DFT results

Calculations on the etch reaction MgCl2(s) + HI(g) → MgClI(g) + HCl(g) of solid MgCl2 in R-3m with rev-vdW-DF2//r2SCAN+rVV10 (remark: only r2SCAN+rVV10 has a lab check's verdict) yield an overall reaction energy per atom removed of 2.37 eV. Calculations on a cluster of 6 Co atoms on the bare MgO(100) surface (best structure from the search, no reaction with the substrate) with DFT-PBEsol (remark: the same calculation in r2SCAN+rVV10 missed its lab check; a cluster changed between flat and heaped in this method; the flat form isn't level) yield a binding energy per atom against isolated adatoms (positive if bound) of 2.15 eV, an energy to detach one atom as an isolated adatom of 3.37 eV, an energy per atom relative to the bulk metal of 2.12 eV, a binding energy per atom against free atoms (positive if bound) of 3.70 eV, an energy to split into adsorbed clusters of 4 and 2 atoms of 3.41 eV and an energy to split into adsorbed clusters of 3 and 3 atoms of 3.69 eV. With rev-vdW-DF2, we obtain for the (11-20) facet of hexagonal niobium disilicide (NbSi2) in P6422, no. 181 (outer planes as cut: Si2/Nb2Si2/NbSi2/Si2 at depths of 0.0/0.1/1.3/2.4 Å) (remark: not checked against measurements) a work function of 4.37 eV. Measurements on NbSi2 (P6222) find a work function of 4.34 eV. Calculations on the surface reaction CH3C(C)CHC(CH)CH3* + O* ⟶ CH3C(C)CHC(C)CH3* + OH* on the Ru(0001) slab with harmonic transition-state theory on RPBE//rev-vdW-DF2 yield a log10 of the forward rate constant in s⁻¹ (200 °C, per site at unit coverages) of -0.3, a log10 of the forward rate constant in s⁻¹ (300 °C, per site at unit coverages) of 2.1, a log10 of the forward rate constant in s⁻¹ (400 °C, per site at unit coverages) of 3.8 and a log10 of the backward rate constant in s⁻¹ (300 °C, per site at unit coverages) of 3.9. With r2SCAN molecular dynamics, we obtain for a PKA on the C sublattice of cubic carbon (C) in Fd-3m, no. 227 (184-atom simulation box at 0 K, 4 bonded C neighbours, knock-on along [-1 -0.32 -0.49] at 54° to the direction towards one of them, C atom 2.9 Å forward along the recoil axis and 0.4 Å off it) (remark: not checked against measurements) a threshold displacement energy (for any lasting damage) of 41.0 eV and a threshold displacement energy (for a Frenkel pair, not necessarily of the struck atom) of 41.0 eV. With HSE06 on r2SCAN+rVV10 geometries, we obtain for wurtzite AlN with Ca on 16.7% of the cation sites and Zr on 16.7% of the cation sites ((0001) film at +2% biaxial strain, one quasi-random Al32Ca8Zr8N48 cell) (remark: this method missed its lab check) a computed band gap (counting any defect levels) of 2.59 eV. Calculations on tetragonal B2Mo3 in P4/mbm, no. 127 with DFT (r2SCAN) (remark: not checked against measurements) yield a share of the Fermi surface area (open sheets) of 82 %, a share of the Fermi surface area (closed electron pockets) of 14 % and a share of the Fermi surface area (closed hole pockets) of 4 %. Calculations on the reaction MoCl5 → MoCl4* + Cl* at a full inhibitor layer of acetic acid (bound by AcOH → C2H3O2* + ½ H2; 7.4 per nm²), less one molecule per cell, on clean tungsten (110) surface (slab cell with a surface area of 1.48 nm²) with r2SCAN+rVV10 (remark: the inhibitors move aside, over an unknown barrier) yield a reacting Mo-Cl distance at the transition state of 2.64 Å and a reacting Cl-W distance at the transition state of 2.78 Å. Calculations on a Hf atom (in C4H14HfN3; bonded to 3 N, and to 2 N of the surface) of the adsorbed product of the step N-Hf(NMe2)3* + NH3 → N-Hf(NH2)(NMe2)2* + HNMe2 (earlier: Hf(NMe2)4 binds at N-H and loses NMe2 as HNMe2) on β-Si3N4(0001) with 6.0 NH2 and 6.0 NH per nm² (coverage 0.67 per nm²) with HSE06 ΔSCF on r2SCAN+rVV10 geometries (remark: not checked against measurements; the product may have lower forms; less sure for a transition metal in a compound) yield a core-level Hf 4f7/2 binding-energy shift (relative to Hf bonded to 4 N in gaseous Hf(NMe2)4) of -1.14 eV. With r2SCAN+rVV10, we obtain for a ferroelectric Pca2_1 Hf0.5Zr0.5O2(001) film sandwiched between W(110) electrodes under short-circuit conditions (8 cation planes thick, ordered alloy, bcc W strained to fit the film, abrupt single-domain model, polarization counted from cubic fluorite, at the interface that the polarization points away from) (remark: not checked against measurements) an areal density of contacts from the film's O to the electrode's W of 18.9 per nm², a shortest length of contacts from the film's O to the electrode's W of 2.06 Å, a mean length of contacts from the film's O to the electrode's W of 2.17 Å, an areal density of contacts from the film's Zr to the electrode's W of 13.9 per nm², a shortest length of contacts from the film's Zr to the electrode's W of 2.94 Å and a mean length of contacts from the film's Zr to the electrode's W of 3.42 Å. With binary-encounter-Bethe (BEB) theory on Hartree-Fock orbitals with an ωB97M-V threshold, we obtain for gaseous P(OMe)3 (name: trimethoxyphosphine) (remark: not checked against measurements) a total electron-impact ionization cross section at 70 eV of 15.1 Å², a total electron-impact ionization cross section at 100 eV of 15.1 Å², a total electron-impact ionization cross section at 200 eV of 12.5 Å², a total electron-impact ionization cross section at 500 eV of 7.56 Å² and a total electron-impact ionization cross section at 1000 eV of 4.64 Å². With transition-state theory on optB88-vdW//r2SCAN+rVV10 (no better than guessing on published processes), we obtain for the initial uptake of Mo(C6H6)2 after the inhibitor acetic acid (100 Pa; a full layer wherever it stays) on bare W(110) surface versus an amorphous Si3N4 surface with 4.3 NH2 per nm² and 4.3 NH per nm² (precursor supplied at 10 Pa) (remark: r2SCAN+rVV10 missed its lab check on sticking probabilities; first steps on ideal surfaces, not a film's selectivity; one patch of a glass that a learned potential made; the limits are for a further step that takes 1 s or no time; the slab has a lower form; this approach missed its lab check on selectivity; uptake on Si3N4 is rough; uptake on W(110) is rough) a lower limit of log10 of the uptake rate on W(110) over that on Si3N4 (150 °C) of -21.1 and a upper limit of log10 of the uptake rate on W(110) over that on Si3N4 (150 °C) of -11.2. Calculations on the reaction O-H* + O-Zr(NMe2)3* → (O)2Zr(NMe2)2* + HNMe2 (later ligand exchange; following O-H* + Zr(NMe2)4 → O-Zr(NMe2)3* + HNMe2; the grafted Zr is bonded to two O of the surface) on hydroxylated m-ZrO2(-111), OH_br density = 4.5 nm⁻² (br = bridging) (lateral cell area of 1.33 nm²) with rev-vdW-DF2//r2SCAN+rVV10 (remark: r2SCAN+rVV10 missed its lab check on barriers) yield an activation barrier of 1.09 eV and a reverse barrier (from the adsorbed products) of 0.61 eV. Calculations on interstitial K in a-SiOₓ with stoichiometry parameter x = 1.5 (charge: +1, configurational average over supercells) with DFT (r2SCAN) (remark: the glass is a bond-switching model) yield a net spin moment (at the start of migration) of 0 μB, a distance from K to its nearest atom (at the start of migration) of 2.78 Å and a strain energy of the glass (at the start of migration) of 0.26 eV. Calculations on gaseous Ru(CH2CHCHCH2)(PhEt) (PhEt: ethylbenzene) with ωB97X-D3(BJ) yield a dipole moment of 2.41 D. With HSE06 on r2SCAN geometries, we obtain for a Zn atom (bonded to 4 O; to 5 O without the defect; 2.20 Å from the defect) at an O vacancy (charge 0; the missing O was bonded to 1 Ga and 2 Zn; nearest metals Ga at 1.4 Å, Zn at 1.6 Å, Zn at 2.2 Å, Ga at 3.1 Å and Ga at 3.5 Å) in a-Ga-Zn-O (cation ratio Ga:Zn = 1:1) (remark: such values missed their lab check; a learned potential made the glass) a quadrupole coupling C_Q of ⁶⁷Zn of -26.5 MHz. Calculations on O on Ge's site in zinc-blende GeSi in F-43m (ordered model, neutral, O relaxed off the site, like an interstitial beside a vacancy, 1e20 defects/cm³) with PBEsol (partly with r2SCAN force constants) + T-matrix and Boltzmann transport (remark: the same calculation in r2SCAN missed its lab check; from a small supercell, whose images affect the defect strongly; the real, disordered material conducts heat much less well; sensitive to a small gap between the defect's levels) yield a reduction of the lattice thermal conductivity at 300 K of 71 % and an added thermal resistivity at 300 K of 23 m K/kW. With DFT (LDA), we obtain for layered hexagonal (held flat) Al0.67Sc0.33N with B on 8.33% of the cation sites (clamped to the wurtzite phase's (0001) plane at +1% biaxial strain, one quasi-random Al28Sc16B4N48 cell) (remark: not checked against measurements) a lattice constant a of 3.261 Å and a lattice constant c of 4.452 Å. Calculations on a 4-atom Ni cluster on Co(0001) (unreacted with the surface) with RPBE (remark: the same calculation in r2SCAN+rVV10 missed its lab check) yield an energy of the heaped or upright form less the flat-lying form of 0.86 eV. Calculations on an O atom (bonded to 2 In, 1 Ga and 1 Zn; to 2 In and 1 Ga without the defect; 3.72 Å from the defect) at interstitial H (charge +1; as a hydroxyl; nearest metals Zn at 2.3 Å, Zn at 2.3 Å, Zn at 2.5 Å, In at 2.6 Å and In at 2.7 Å) in amorphous indium gallium zinc oxide with an atomic ratio of In:Ga:Zn = 3:1:2 with DFT (r2SCAN) (remark: not checked against measurements; a learned potential made the glass; without the cell's charged background, about 0.2 eV higher per unit of positive charge; with the core hole its sign may differ) yield an initial-state O 1s binding-energy shift (relative to its element's mean in the defect-free film) of 0.22 eV and an initial-state O 1s binding-energy shift (relative to the same atom without the defect) of 0.63 eV. Calculations on the second intermediate in the aqueous cleavage of the Si-O bond of SiF3-OSi(OH)3 (a cluster model of SiO2) by HF with H3PO4 (3 further explicit waters, etchant at 1 mol/L, its parts already together, associative path; at this point: adduct) with B3LYP-D4/C-PCM yield a Si-O distance (bond to the leaving group) of 1.717 Å. With hybrid DFT (HSE06), we obtain for an O vacancy with added S near the interface of amorphous HfO2 on amorphous In2O3 (1.0 Å into the amorphous HfO2 from interface 1) (remark: one site in one model; shallow levels aren't counted) a stable charge with the Fermi level at the VBM of amorphous In2O3 of 4 e and a stable charge with the Fermi level at the CBM of amorphous In2O3 of 0.00 e. With r2SCAN with semicore states, we obtain for an O atom (bonded to 2 In and 1 Ga at 1.84 to 2.18 Å) in amorphous indium gallium zinc oxide with an atomic ratio of In:Ga:Zn = 4:2:3 (pristine structure from quench run 5) (remark: such values missed their lab check; a learned potential made the glass) a quadrupole coupling C_Q of ¹⁷O of 5.74 MHz. Calculations on erbium on the tin site in cassiterite (tin(IV) oxide) (net charge -1 e) with DFT-PBEsol yield an on-site force constant of Er (softest direction) of 11.4 eV/Å², an on-site force constant of Er (intermediate direction) of 18.2 eV/Å² and an on-site force constant of Er (stiffest direction) of 22.3 eV/Å². With HSE06 on r2SCAN geometries, we obtain for an O atom (bonded to 2 In and 1 Ga at 1.84 to 2.20 Å) in amorphous In-Ga oxide (In:Ga = 3:1) (defect-free, quenched sample 3) (remark: such values missed their lab check; a learned potential made the glass) a quadrupole coupling C_Q of ¹⁷O of 6.07 MHz. Calculations on the gas-phase dissociation Ti(SiH3)Cl3⁺ (rearranged) → TiCl3⁺ + SiH3 with ωB97M-V//ωB97X-D3(BJ) (remark: not checked against measurements) yield a dissociation energy at 0 K of 3.14 eV. Calculations on copper on the indium site in bixbyite diindium trioxide (charge +1, spin 3/2, on the In site with 6 O at a mean 2.18 Å, about C1 symmetry, nucleus: In with 5 O at 2.09 to 2.18 Å, 3.49 Å from the atom with the most spin) with hybrid DFT (HSE06) (remark: the ground state is unsure; the isotropic part lacks core polarization) yield a principal ¹¹⁵In hyperfine value (smallest in size) of -86.2 MHz, a principal ¹¹⁵In hyperfine value (middle in size) of -88.3 MHz and a principal ¹¹⁵In hyperfine value (largest in size) of -89.6 MHz. Calculations on the reaction Mo(NH3)F6* → Mo(NH2)F6* + H* on Mo/N-terminated β-Mo2N(001) with RPBE//rev-vdW-DF2 (remark: the barrier may be too low, as DFT didn't follow the whole path) yield an activation barrier from the adsorbed reactant of 2.04 eV. Calculations on tetragonal AsCuSiZr in P4/nmm, no. 129 (r2SCAN-optimized geometry) with DFT-PBEsol yield a ballistic conductance per area (across the (001) plane) of 0.155 ×10¹⁵ S/m², a ballistic conductance per area (across the (100) plane) of 0.296 ×10¹⁵ S/m², a ballistic conductance per area (across the (110) plane) of 0.260 ×10¹⁵ S/m², a ballistic conductance per area (across the (101) plane) of 0.284 ×10¹⁵ S/m² and a ballistic conductance per area (across the (111) plane) of 0.255 ×10¹⁵ S/m². Calculations on Mo vacancy in Mo3Al in Pm-3n with DFT (r2SCAN) yield a relaxation volume (216-site supercell) of -4.3 Å³ and a distance from the vacant site to the nearest Mo atom of 2.39 Å. With hybrid DFT (HSE06), we obtain for the complex formed by a fluorine interstitial and phosphorus on the nitrogen site in wurtzite gallium mononitride (ground-state configuration in each charge state) (remark: not checked against measurements) a lowest principal value of the elastic dipole (positive if it expands the crystal) (charge +3, Fermi level at the valence band top) of 20.5 eV, a middle principal value of the elastic dipole (positive if it expands the crystal) (charge +3, Fermi level at the valence band top) of 33.0 eV and a highest principal value of the elastic dipole (positive if it expands the crystal) (charge +3, Fermi level at the valence band top) of 45.5 eV. Calculations on a Pca2_1 HfO2 (111) slab in vacuum (3 cation layers) (polarization along the c axis, (1×2) surface cell, 1 O²⁻ added to the positive side and 1 removed from the negative side per 90 Å²) with r2SCAN+rVV10 (remark: not checked against measurements) yield a change from the bulk in the spacing between cation layers 1 and 2 (counted from the polarization's positive face) of 0.6 % and a change from the bulk in the spacing between cation layers 2 and 3 (counted from the polarization's positive face) of -0.3 %.